free pair of neutral aluminum and tungsten atoms, lowest electronic state found, interaction energy divided by the bare nuclear Coulomb repulsion by scalar-relativistic r²SCAN (remark: not checked against measurements; lacks spin-orbit coupling, which matters here) → screening function (0.9 Å apart) 0.0116, screening function (1 Å apart) 0.00828, screening function (1.1 Å apart) 0.00586, screening function (1.2 Å apart) 0.00411, screening function (1.3 Å apart) 0.00289, screening function (1.4 Å apart) 0.00203